DFT results

At the PBE0-D3(BJ)/SMD//B3LYP-D4 with no outer waters and a literature proton hydration energy level, the formation of neutral [Ce(OH)4(H2O)2] plus H2O and H⁺ from the [Ce(OH)3(H2O)4]⁺ cation in water (remark: the same calculation in ωB97M-V/SMD missed its lab check; the method's mean absolute error on like measurements is 4.1 log units) shows a pKa at 25 °C of 6.7.
At the transition-state theory on optB88-vdW//r2SCAN+rVV10 level, the reaction HexSH → C6H13S* + H* (by S-H scission; HexSH = hexanethiol) on Ru(0001) (clean surface) (1.01 nm² supercell, gas pressure 10 Pa) (remark: r2SCAN+rVV10 missed its lab check on sticking probabilities; a lower path may exist; with estimated vibrations) shows a log10 of the rate constant of the reaction from the adsorbed state in s⁻¹ (250 °C) of 10.6.
According to transition-state theory on rev-vdW-DF2//r2SCAN+rVV10, the reaction N-H* + MoCp2H2 → N-MoH2(C5H5)* + CpH (MoCp2H2 = bis(cyclopentadienyl)dihydridomolybdenum) on AlN(0001) with 0.75 ML NH2 + 0.25 ML NH3 on the surface Al atoms (1.00 nm² supercell, gas pressure 10 Pa) (remark: this method missed its lab check on sticking probabilities; other bonds change too; the polar slab has an unscreened field) has a log10 of the net rate per site in s⁻¹, ignoring competing reactions (150 °C) of -30.5, a log10 of the net rate per site in s⁻¹, ignoring competing reactions (250 °C) of -24.7, a log10 of the net rate per site in s⁻¹, ignoring competing reactions (350 °C) of -20.8 and a log10 of the net rate per site in s⁻¹, ignoring competing reactions (450 °C) of -18.0.
According to r2SCAN-D4/SMD//B3LYP-D4 with 12 explicit outer waters, the aqueous equilibrium [Ru(NH3)4(H2O)2]³⁺ + NH3 ⇌ [Ru(NH3)5(H2O)]³⁺ + H2O (remark: the same calculation in ωB97M-V/SMD missed its lab check; the method's mean absolute error on like measurements is 1.9 log units) has a log10 of the binding constant at 25 °C of 3.5.
According to transition-state theory on r2SCAN+rVV10, (cyclopentadienyl)tris(dimethylamido)hafnium adsorbed on a full inhibitor layer of butyl(dimethylamino)dimethylsilane (bound by SiMe2(nBu)(NMe2) + H* → SiC6H15* + C2H7N; 2.5 per nm²), less one molecule per cell, on amorphous HfO2 with 6.7 OH per nm² (1.19 nm² cell, gas at 10 Pa) (remark: not checked against measurements; one patch of a glass that a learned potential made; with estimated vibrations) has a log10 of the equilibrium fractional coverage by the intact molecule, ignoring reactions (250 °C) of -6.9.
At the ωB97M-V/SMD//B3LYP-D4 level, the third intermediate in the aqueous cleavage of the Si-O bond of SiF3-OSiH3 (a cluster model of SiO2) by NH2O⁻ (3 further explicit waters, etchant at 1 mol/L, associative path; at this point: adduct) shows a Si-O Wiberg bond order (bond to the leaving group) of 0.65, an intrinsic atomic orbital charge on the central Si of 1.98 e and an intrinsic atomic orbital charge on the leaving O of -1.01 e.
At the optB88-vdW//rev-vdW-DF2 level, CH2CH2OH on the (110) surface of tungsten (remark: the same calculation in rev-vdW-DF2 missed its lab check) shows a formation energy (against CH4(g), H2O(g) and H2(g)) of 0.84 eV.
At the RPBE level, Rh_3 cluster on the clean ZrN(100) surface (not reacted with the substrate) (remark: the same calculation in r2SCAN+rVV10 missed its lab check; the program warned about an electronic state) shows an energy of the heaped or upright form less the flat-lying form of 0.53 eV.
At the HSE06 ΔSCF on r2SCAN geometries level, the O atom (of those within 4 Å) whose 1s level changes most at an O vacancy (charge +2) in a-InGaO (In:Ga = 1:1) (remark: not checked against measurements; a learned potential made the glass; some sites include a lasting rearrangement of the glass) shows a scatter (1σ) of the core-level O 1s binding-energy shift (over 16 sites) of 0.59 eV.
At the LAK on r2SCAN geometries level, an In atom (neighbours O at 2.10, 2.12, 2.14, 2.16, 2.20 and 2.48 Å; nearest metal Ga at 2.93 Å; 4.51 Å from the defect) at an O vacancy (charge +1; the missing O was bonded to 1 Ga and 3 Zn; nearest metals Zn at 1.4 Å, Ga at 1.6 Å, Ga at 3.2 Å, Zn at 3.2 Å and Ga at 3.6 Å) in a-InGaZnO (In:Ga:Zn = 1:3:2) (remark: a learned potential made the glass; this form is never the stable one in HSE06) shows a net s spin on the atom (in its PAW sphere) of 0.001 electrons, a net p spin on the atom (in its PAW sphere) of 0.000 electrons and a net d spin on the atom (in its PAW sphere) of 0.000 electrons.
According to r2SCAN with semicore states, a Ga atom (bonded to 5 O at 1.87 to 2.18 Å) in a-GaZnO (Ga:Zn = 2:1) (quenched, defect-free, sample ID 2) (remark: such values missed their lab check; a learned potential made the glass; the sign means little, as η is near 1) has a quadrupole coupling C_Q of ⁷¹Ga of 14.7 MHz.
According to scalar-relativistic MP2, a two-atom system of uncharged O and F in free space (lowest electronic state found, head-on collision, vs. center-of-mass energy) (remark: not checked against measurements) has a distance of closest approach (at 1 eV) of 1.053 Å, a distance of closest approach (at 3 eV) of 1.002 Å, a distance of closest approach (at 10 eV) of 0.898 Å, a distance of closest approach (at 100 eV) of 0.592 Å, a distance of closest approach (at 300 eV) of 0.4319 Å and a distance of closest approach (at 1000 eV) of 0.2653 Å.
According to r2SCAN+rVV10//rev-vdW-DF2, SiH2I2 on Si-terminated NiSi2(111) (remark: the same calculation in rev-vdW-DF2 missed its lab check) has an adsorption energy (negative if bound) of -0.54 eV and a formation energy (against HI(g), SiH4(g) and H2(g)) of -1.95 eV.
According to r2SCAN on r2SCAN+rVV10 geometries, a surface In atom (bonded to 5 O; 1.5 Å below the adsorbate-free surface's top heavy atom) beside the adsorbed product of the step O-H* + Hf(NEtMe)4 → O-Hf(NEtMe)3* + HNEtMe on OH-terminated bixbyite In2O3(111) with a bridging OH density of 3.4 nm⁻² (0.56 nm⁻² coverage) (remark: the product may have lower forms; less sure, as electrons probably drifted into a level that the hole pulls down) has a Bader charge of In (with the core hole, counting its charge) of 2.25 e.
According to optB88-vdW//rev-vdW-DF2, CH3NHCH adsorbed on Si-terminated MnP-type RhSi(011) (axes b < a < c) (remark: the same calculation in rev-vdW-DF2 missed its lab check) has a formation energy (against CH4(g), NH3(g) and H2(g)) of 1.72 eV.
According to DFT (r2SCAN), the (F_O + C_Si) complex in α-quartz SiO2 (charge 0, C1 symmetry, local vibrational mode: the 4th highest of 4, in a phonon gap) (remark: its lab check passed, but had no case like this; may lie within the host's longitudinal optical band) has a harmonic wavenumber of 886 cm-1.
According to hybrid DFT (HSE06), Si-doped m-ZrO2 (P21/c), 12.5 cat% Si (fully relaxed, single Zr28Si4O64 SQS) (remark: not checked against measurements; the monoclinic phase is strongly distorted; a more distorted form of the stress-free monoclinic phase is lower) has a theoretical band gap (counting any defect levels) of 5.5 eV.
At the transition-state theory on optB88-vdW//r2SCAN+rVV10 (no better than guessing on published processes) level, the initial uptake of MoO2Br2 after the inhibitor acetylacetone (enol) (100 Pa; a layer with a one-molecule gap in each cell wherever it stays) on clean molybdenum (110) versus OH-terminated amorphous SiO2 (4.1 OH/nm²) (precursor pressure of 10 Pa) (remark: r2SCAN+rVV10 missed its lab check on sticking probabilities; first steps on ideal surfaces, not a film's selectivity; one patch of a glass that a learned potential made; the limits are for a further step that takes 1 s or no time; the slab has a lower form; this approach missed its lab check on selectivity; uptake on Mo(110) may be too high) shows a lower limit of log10 of the uptake rate on Mo(110) over that on SiO2 (250 °C) of 2.3, a lower limit of log10 of the uptake rate on Mo(110) over that on SiO2 (400 °C) of 2.9, a lower limit of log10 of the uptake rate on Mo(110) over that on SiO2 (550 °C) of 3.2, a upper limit of log10 of the uptake rate on Mo(110) over that on SiO2 (250 °C) of 5.2, a upper limit of log10 of the uptake rate on Mo(110) over that on SiO2 (400 °C) of 5.1 and a upper limit of log10 of the uptake rate on Mo(110) over that on SiO2 (550 °C) of 5.1.
At the DFT (r2SCAN) level, oxygen vacancy near the a-HfO2/a-InGaZn4O7 interface (0.2 Å into the amorphous HfO2 from interface 1, total charge +2, reaction: H in the O vacancy + H on a nearby anion → the vacancy + H2) (remark: one path at one site in one model; not checked against measurements) shows a forward barrier of 0.93 eV, a reverse barrier of 1.17 eV and a reaction energy (final less initial state) of -0.24 eV.
According to DFT (r2SCAN), an As_i center in Ge-I (net charge -1 e) has a distance from As to Ge (the 2 nearest Ge) of 2.38 Å, a distance from As to Ge (the 3rd nearest Ge) of 2.40 Å, a distance from As to Ge (the 4th nearest Ge) of 3.08 Å, a distance from As to Ge (the 5th nearest Ge) of 3.13 Å and a distance from As to Ge (the 6th nearest Ge) of 3.20 Å.
At the hybrid DFT (HSE06) level, calcium- and niobium-codoped wurtzite GaN, with 33.3% and 16.7% of cation sites occupied, respectively (zero external stress, random alloy modelled by one Ga24Ca16Nb8N48 SQS, no domain walls) (remark: not checked against measurements) shows an elastic constant C11 of 154 GPa, an elastic constant C12 of 76 GPa, an elastic constant C13 of 71 GPa, an elastic constant C33 of 98 GPa and an elastic constant C44 of 43 GPa.
According to r2SCAN+rVV10//rev-vdW-DF2, the reaction Co(CH3N(CH3)CH2CHN(CH3)CH3)* → Co* + CH3N(CH3)CH2CHN(CH3)CH3* on Al/Co-terminated CoAl(110) (remark: this method puts whole depositions too far uphill; the energy of spin polarization is rev-vdW-DF2's; the program warned about an electronic state; the slab's lower magnetic state isn't used) has a reaction energy (each species adsorbed separately) of 0.28 eV.
According to PBE0-D3(BJ)/SMD//B3LYP-D4 with no outer waters and a literature proton hydration energy, the aqueous equilibrium [FeF2(H2O)4]⁺ ⇌ [FeF2(OH)(H2O)3] + H⁺ (remark: the same calculation in ωB97M-V/SMD missed its lab check; the method's mean absolute error on like measurements is 4.1 log units) has a pKa at 25 °C of 4.1.
At the scalar-relativistic r2SCAN level, a two-atom system of uncharged Pt and Au in free space (sign convention: + for a positive Au end, state: lowest found) shows a dipole moment (0.45 Å apart) of -0.03 D, a dipole moment (0.5 Å apart) of -0.03 D, a dipole moment (0.6 Å apart) of -1.09 D, a dipole moment (0.7 Å apart) of -1.32 D, a dipole moment (0.8 Å apart) of -0.77 D and a dipole moment (0.9 Å apart) of 0.32 D.